DFT results

crystal, space group, case, method, remark, result
TiSiO4 (titanium orthosilicate), F-43m, "titanium on the silicon site, Δμ at the growth limit of lowest defect ΔHf", r2SCAN with HSE06 band edges, -, midgap formation energy 0.46 eV
YAu3, Pmmn, "(010) surface, ending in half a plane of Au over half a plane of Au and YAu", r²SCAN, -, electron work function 4.31 eV
LiScO2 (lithium scandium oxide), I41/amd, oxygen-site nitrogen, r2SCAN with HSE06 band edges, -, (2+/3+) level relative to the valence band maximum 0.59 eV; (2+/3+) level's depth below the conduction band minimum 5.16 eV; (1+/2+) level relative to the valence band maximum 1.24 eV; (1+/2+) level's depth below the conduction band minimum 4.52 eV; (0/1+) level relative to the valence band maximum 1.39 eV; (0/1+) level's depth below the conduction band minimum 4.37 eV
CuGeSiP3(20-1) slab, Cm, "outermost layer P, subsurface Cu and, on the other side, outermost layer Ge, subsurface P", r²SCAN, -, average surface energy of the two slab faces 0.83 J/m2; average isotropic surface stress (positive = tensile) 1.4 N/m
bixbyite diindium trioxide, -, "iron interstitial migration, +3 charge state, unpaired electrons: 5", HSE, this method missed its lab check, activation energy for 3D migration 1.11 eV
monoclinic hafnium(IV) oxide, P21/c, "oxygen-site bromine, 4e site, x = 0.43, y = 0.17, z = 0.66, in the growth limit that most favours the defect", r2SCAN with HSE06 band edges, -, midgap formation energy 2.21 eV
Cu2S, P43212, "neutral Cu vacancy, Cu-rich", r²SCAN, -, ΔEf 0.21 eV
Ba2CaF6, Immm, "Nd on Ca's site, in the growth that favours it most", r2SCAN with HSE06 band edges, further charges may be stable, charge-state +1 formation energy (EF at the VB maximum) -7.16 eV; charge-state 0 formation energy (EF at the VB maximum) 0.52 eV; charge-state -1 formation energy (EF at the VB maximum) 8.87 eV